Simulation summary

We ran mBEEF on C24H14N2O2Se2 (space group P21/c) and found that its calculated bandgap is 1.2 eV.

We ran DFT-LDA on Pt3Rh3Ti2 (space group R-3m) (on the lattice of Ti2Zn3Rh3) and found that its calculated bandgap is 0.0 eV.

We ran HSE06 hybrid DFT on Cu2Fe3Ir3 (space group Cmmm) and found that its calculated bandgap is 0.0 eV.

We ran r2SCAN meta-GGA on NbO11PbTaV2 (space group R3m) (+2% biaxial strain in the (0001) plane) and found that its calculated bandgap is 2.8 eV.

We ran GW (G0W0@PBE) on As4Si3 (space group P-43m) and found that its calculated bandgap is 0.8 eV.

We ran HSE03 on Na3TaF8 (space group C2/c) (at 6 GPa) and found that its calculated bandgap is 6.9 eV.

When InAlB2P4 (space group P3m1) is calculated with vdW-DF-C09, the calculated bandgap is 0.0 eV.

We ran WC on Ag2Rb2Se4Zr (space group C222) (at 2 GPa) and found that its calculated bandgap is 1.5 eV.

We ran revPBE0 on BaO6Pb2Ti (space group F-43m) and found that its calculated bandgap is 4.0 eV.

When Cl (space group Cmce) (+1.5% uniaxial strain along [100]) is calculated with DFT-LDA (remark: doubtful: the cell may not be fully relaxed), the calculated bandgap is 2.5 eV.

When Bi2CsMg2Rb (space group P4mm) is calculated with QSGW, the calculated bandgap is 1.3 eV.

When Au2CoCuGe2 (space group Immm) is calculated with GGA-PBEsol, the calculated bandgap is 0.0 eV.